Q: What does G0W0@ωB97X-D3(BJ)//ωB97X-D3(BJ) give for gaseous Ir(C5Me5)(CO) (name: carbonyl(pentamethylcyclopentadienyl)iridium) (remark: not checked against measurements; a ground state's spin is unsure)?
A: The IE of occupied level 31, numbered from the top with degenerate levels merged is 27.4 eV and the IE of occupied level 32, numbered from the top with degenerate levels merged is 33.3 eV.

Q: What does G0W0@ωB97X-D3(BJ)//ωB97X-D3(BJ) give for gaseous Cu(dmap)2 (name: bis(1-dimethylamino-2-propoxo)copper) (remark: not checked against measurements)?
A: The IE of occupied level 31, numbered from the top with degenerate levels merged is 13.4 eV, the IE of occupied level 32, numbered from the top with degenerate levels merged is 13.7 eV, the IE of occupied level 33, numbered from the top with degenerate levels merged is 13.9 eV, the IE of occupied level 34, numbered from the top with degenerate levels merged is 14.2 eV, the IE of occupied level 35, numbered from the top with degenerate levels merged is 14.3 eV and the IE of occupied level 36, numbered from the top with degenerate levels merged is 14.3 eV.

Task: estimate the G0W0@ωB97X-D3(BJ)//ωB97X-D3(BJ) result for gaseous Cu(acac)(py) (name: (acetylacetonato)(pyridine)copper) (remark: not checked against measurements).
Answer: IE of occupied level 31, numbered from the top with degenerate levels merged 25.9 eV, IE of occupied level 32, numbered from the top with degenerate levels merged 29.9 eV and IE of occupied level 33, numbered from the top with degenerate levels merged 30.4 eV